Q: What does r²SCAN+U give for monoclinic Ca2V3O8 (C2/m) (remark: the magnetic order is undecided)?
A: The maximum local magnetic moment is 0.81 μB, the magnetic polarization J is 0.22 T and the energy of the lowest non-ferromagnetic order relative to the ferromagnetic state is 0.0 meV per magnetic atom.

Task: estimate the r2SCAN result for the (101) surface of Li2HgSnSe4 (I-42m).
Answer: ionization potential 5.35 eV

Task: estimate the r2SCAN result for the tetragonal FeCo8 (100) surface (I4/mmm).
Answer: E_surf 2.69 J/m2

Task: estimate the r2SCAN result for BiCo2O6 (P-31m) (remark: metallic, and in good metals electrons carry most of the heat).
Answer: average sound velocity vm 3.75 km s⁻¹, maximum speed of sound in any direction 6.47 km s⁻¹, speed of the slowest acoustic mode in its slowest direction 2.89 km s⁻¹, polycrystalline acoustic impedance 42.5 MRayl and Cahill–Watson–Pohl κL,min at T = 300 K 1.23 W/(m K)